## FeTmO3 in Pnma
r2SCAN+U+rVV10 results
remark: 4f moments left out
largest local moment: 3.92 Bohr magnetons
μ_0M_s: 0.00 T
ferromagnetic stabilization energy relative to the lowest competing magnetic order: -207 meV per magnetic atom
experiment: saturation magnetisation = 0.014 T (orthorhombically distorted perovskite)

## Mg2GeO4 in P4122, NSP calculation
r2SCAN meta-GGA results
crystal density: 4.27 g/cm³
atomization energy per atom: 5.21 eV/atom
experiment: Mg2GeO4 (olivine, Pnma): density = 4.029 g/cm³ (single crystal, 298 K)

## Au3Ca4Sb in I4/mmm
r2SCAN+rVV10 results
crystal density: 7.45 g/cm³
E_hull (compound itself excluded from the hull): 55 meV atom⁻¹
atomization energy per atom: 3.77 eV/atom
DOS at the Fermi level: 0.44 per eV per atom

## MgP2 in C2/m
r2SCAN+rVV10 results
lowest intraband plasma frequency over all polarization directions: 0.68 eV
intraband plasma frequency maximised over crystal directions: 6.39 eV
a-axis plasma frequency: 3.49 eV
b-axis plasma frequency: 6.39 eV
plasma energy along the c direction: 0.73 eV
r.m.s. velocity on the Fermi surface: 7.61 10⁵ m/s